a-SiO2 slab with a surface OH concentration of 4.1 per nm², reaction O-H* + Si2H6 → O-SiH2(SiH3)* + H2 (first ligand exchange), simulation cell of area 1.45 nm²
functional: r2SCAN+rVV10
remark: one patch of a glass that a learned potential made
computed gap between the highest occupied and lowest unoccupied levels of the unreacted thin slab (surface states included): 6.20 eV
computed energy gap of the thin slab including surface states at the reaction's saddle point: 4.40 eV